First-principles data

hybrid DFT (HSE06) gives PtGeS3 (Pnma) a theoretical smallest direct band-gap energy E_g,dir of 0.93 eV and a theoretical band gap with SOC of 0.64 eV.

DFT (r2SCAN) gives the magnesium manganese nitride Mg3Mn2N4 (#1) an atomic volume of 10.4 Å³ per atom.

r2SCAN+rVV10 predicts that GaSb3O6 (#2) has a theoretical band gap E_g of 2.95 eV.

DFT (r2SCAN) predicts that intermetallic MgWRh2 (#123) has an E_form of -0.33 eV per atom.

hybrid DFT (HSE06) gives the lithium manganese rhodium oxide LiMnRhO4 (#91) an E_form of -1.61 eV per atom.

DFT (r2SCAN) predicts that the chromium niobium nitride CrNb2N3 (#189) has a ρ_calc of 7.12 g/cm^3, a ΔE vs. competing phases of 80 meV/atom, an atomisation energy per atom of 6.22 eV per atom and a DOS at the Fermi level of 0.12 per eV per atom.

DFT (r2SCAN) predicts that Sc6MnNi (P21/m) has a ρ_calc of 3.77 g/cm^3, a ΔE vs. competing phases of 47 meV/atom, an atomisation energy per atom of 4.11 eV per atom and a DOS at the Fermi level of 0.72 per eV per atom.

DFT (r2SCAN) gives intermetallic LiMgCo3Sn3 (#164) an E_form of -0.01 eV per atom.